Computed values

1. CrNiSi2 [P21]: r2SCAN density ρ 6.00 g/cm3, E_hull (compound itself excluded from the hull) 98 meV per atom, atomisation energy per atom 4.65 eV per atom, density of states at the Fermi level 0.31 per eV per atom
2. BaCo3N2 [P-3m1]: PBEsol density ρ 5.92 g/cm3, E_hull (compound itself excluded from the hull) 302 meV per atom, density of states at the Fermi level 0.75 per eV per atom
3. SrZnTe2 [P42/mmc]: r2SCAN density ρ 5.45 g/cm3, E_hull (compound itself excluded from the hull) 183 meV per atom, atomisation energy per atom 3.07 eV per atom
4. Mg3O2(TeO3) [Cmc21]: r2SCAN+rVV10 density ρ 4.23 g/cm3, E_hull (compound itself excluded from the hull) 196 meV per atom, atomisation energy per atom 4.71 eV per atom
5. Zn3GeO5 [Cc]: r2SCAN density ρ 4.98 g/cm3, E_hull (compound itself excluded from the hull) 102 meV per atom, atomisation energy per atom 4.12 eV per atom
6. Mn3As2 [C2/m]: r2SCAN+rVV10 density ρ 5.70 g/cm3, atomisation energy per atom 3.59 eV per atom, density of states at the Fermi level 0.312 per eV per atom
7. Sc2Ag3Sb3 [R3c]: r2SCAN density ρ 6.76 g/cm3, E_hull (compound itself excluded from the hull) 92 meV per atom, atomisation energy per atom 3.51 eV per atom, density of states at the Fermi level 0.07 per eV per atom
8. La2SiO4 [P-1]: r2SCAN density ρ 5.35 g/cm3, E_hull (compound itself excluded from the hull) 55 meV per atom
9. NiZrF7 [P21]: r2SCAN+U+rVV10 density ρ 4.36 g/cm3, E_hull (compound itself excluded from the hull) 61 meV per atom
10. V2W2O9 [R-3c]: r2SCAN density ρ 7.36 g/cm3, E_hull (compound itself excluded from the hull) 36 meV per atom, atomisation energy per atom 6.35 eV per atom
11. TiSn2 [P4/mmm]: r2SCAN density ρ 7.13 g/cm3, atomisation energy per atom 3.94 eV per atom, density of states at the Fermi level 0.341 per eV per atom
12. beta-V3S: r2SCAN density ρ 6.17 g/cm3, E_hull (compound itself excluded from the hull) 32 meV per atom, atomisation energy per atom 4.87 eV per atom, density of states at the Fermi level 0.63 per eV per atom